Q: What does r2SCAN give for Y<sub>5</sub>O<sub>7</sub> (C2/m)?
A: The unit-cell parameter a is 10.99 Å, the lattice constant b is 3.255 Å, the c is 9.520 Å, the density is 5.641 g/cc, the avg. NN distance r<sub>NN</sub> is 2.271 Å and the angle β between the conventional lattice vectors a and c is 105.9 deg.

Q: What does LDA give for Cu<sub>2</sub>CaSiSSe<sub>3</sub> (Cm)?
A: The computed direct gap E<sub>g</sub>,dir is 1.297 eV.

Task: estimate the LDA result for Co<sub>4</sub>RhNi (P-6m2) (remark: without LO-TO splitting).
Answer: highest-frequency Γ mode without LO–TO splitting 324 1/cm

Task: estimate the PBEsol result for Rb<sub>3</sub>TeO<sub>3</sub>F<sub>3</sub> (R3).
Answer: stiffness matrix element C33 36.41 GPa, stiffness matrix element C44 17.98 GPa, isotropic Poisson ratio (VRH) 0.316, longitudinal wave speed c<sub>L</sub> in a polycrystal 3.457 km s⁻¹, transverse elastic wave velocity in the polycrystal 1.792 km s⁻¹ and Debye temperature from elastic wave velocities 223.8 K